Computed values

crystal  symmetry  case  functional  remark  result
AuCu  -  (110) film, about 10 Å thick, with Ga for the outermost Au  PBEsol  doubtful  mean density of states in a window of roughly ±0.2 eV centred on EF 0.327 states/eV per atom
orthorhombic Co1 Hf1 Ir1 Si2  Cmme  -  PBEsol  -  mean density of states in a window of roughly ±0.2 eV centred on EF 0.456 states/eV per atom; spin polarisation of the electronic states near the Fermi level 6.02 %; largest single-site spin moment (m_max) 0.191 Bohr magnetons
Zr3Al  Pm-3m  (111) surface, 5.1 Å film  BLYP  -  mean density of states in a window of roughly ±0.2 eV centred on EF 1.904 states/eV per atom
(0001)-oriented hexagonal Ru3 W1 surface  P63/mmc  8.6 Å thick film  LDA  -  mean density of states in a window of roughly ±0.2 eV centred on EF 1.002 states/eV per atom
LaRhSi3  I4mm  -  PBE  -  mean density of states in a window of roughly ±0.2 eV centred on EF 0.361 states/eV per atom
(0 1 0)-oriented orthorhombic Al4 Ti1 W1 surface  Amm2  3.8 Å thick film  PBEsol  -  mean density of states in a window of roughly ±0.2 eV centred on EF 0.853 states/eV per atom
Si2CGe  R3m  (11-20) surface, 5.0 Å film  PBEsol  doubtful  mean density of states in a window of roughly ±0.2 eV centred on EF 0.312 states/eV per atom
(0 1 0)-oriented orthorhombic ordered NbAs0.5P0.5 surface  Imm2  5.1 Å thick film  LDA  -  mean density of states in a window of roughly ±0.2 eV centred on EF 0.898 states/eV per atom